DFT results

Within r²SCAN+rVV10//rev-vdW-DF2, the SiHCl2–H bond-breaking step SiH2Cl2* → SiHCl2* + H* on Si-terminated NbSi2(10-12) with 7.8 CH3O nm⁻² preadsorbed (supercell area of 1.53 nm²) (remark: the same calculation in rev-vdW-DF2 missed its lab check on clean surfaces' barriers; the surface itself rearranges; an adsorbed state may be short-lived; it may split as it lands; the saddle has no imaginary mode on a rigid slab; the layer rearranges into a higher form than its reference, and a lower one may exist) is found to have a transition-state energy relative to the adsorbed reactant of 1.50 eV. Within RPBE//rev-vdW-DF2, the reaction chd* → cyclo[CH2CHCHCHCHCH]* + H* on Ru(0001) precovered with 11.8 H per nm² (1.02 nm² cell, chd: 1,3-cyclohexadiene) is found to have a transition-state energy relative to the adsorbed reactant of 0.40 eV and a transition-state destabilization relative to the clean surface, both energies referenced to the gas (positive = less stable) of 1.08 eV.